NbTiSi4 (#12) / HISS / volume per atom 14.0 A^3/atom
AgCuCdSnSeS3 (#1), biaxial ε_∥ = +1.5%, (010) plane / r2SCAN / lattice parameter a 5.723 Å / unit-cell parameter b 5.552 Å / lattice constant c 7.219 Å / calculated density 5.031 g/cc / ⟨d_NN⟩ 2.410 Å / shortest Sn–neighbor distance in the first coordination shell 2.451 Å